DFT results

crystal  case  functional  remark  average bond length for the stretching mode [angstrom]
OH-terminated amorphous HfO<sub>2</sub> (6.7 OH nm⁻²)  band of the antisymmetric Hf-O stretch of O bonded to two Hf (one mode per cell) at the reacting site after the step O-HfCl3* + H2O → O-HfCl2(OH)* + HCl (earlier: HfCl4 binds at O-H and loses Cl as HCl), 1.2 nm² cell  rev-vdW-DF2  one small patch, and a learned potential made the glass; the product may have lower forms  1.915
OH-terminated amorphous InGaZnO<sub>4</sub> (6.9 OH nm⁻²)  band of the W-O stretch of OH bonded to Ga and W (one mode per cell) at the reacting site after the step O-WF5* + H2O → O-WF4(OH)* + HF (earlier: WF6 binds at O-H and loses F as HF), 1.2 nm² cell  rev-vdW-DF2  one small patch, and a learned potential made the glass; the product may have lower forms  2.109
Si<sub>3</sub>N<sub>4</sub>(0001) (β phase, clean surface)  band of the C-H stretch of CH3 bonded to N (the lower in wavenumber of 2 such; one mode per cell) at the reacting site after the step SiMe3(NMe2) → SiMe3* + NMe2*, 1.5 nm² cell  rev-vdW-DF2  the product may have lower forms  1.109
α-cristobalite SiO2(101) with 4.9 single silanols per nm²  band of the O-H stretch of OH bonded to Si (one mode per cell) at the reacting site after the step O-SiMe3* + SiH2Cl2 → O-SiH2Cl* + SiMe3Cl (earlier: SiMe3(NMe2) binds at O-H and loses NMe2 as HNMe2), 1.6 nm² cell  DFT-PBEsol  the product may have lower forms  0.971